DFT results

## ZrNb₂C₃ (P3̄m1)
r2SCAN, from the optical spectrum results
plasma energy of the free electrons: 5.51 eV

## MnRhSi (Pnma)
r2SCAN, from the optical spectrum results
plasma energy of the free electrons: 3.27 eV

## Mn₃Fe (Pmmm)
r2SCAN, from the optical spectrum results
plasma energy of the free electrons: 4.26 eV

## Li₂AuSn (F4̄3m)
r2SCAN, from the optical spectrum results
plasma energy of the free electrons: 6.81 eV

## pyrite-type Ir₃Te₈ (R3̄)
r2SCAN, from the optical spectrum results
plasma energy of the free electrons: 2.41 eV

## Ho₃Pt₄Al₇ (C2/m)
r2SCAN, from the optical spectrum results
plasma energy of the free electrons: 3.71 eV

## Sc₃Cu (Pnma)
r2SCAN, from the optical spectrum results
plasma energy of the free electrons: 1.28 eV

## La₂Zn₅Sn (Cmcm)
r2SCAN, from the optical spectrum results
plasma energy of the free electrons: 2.74 eV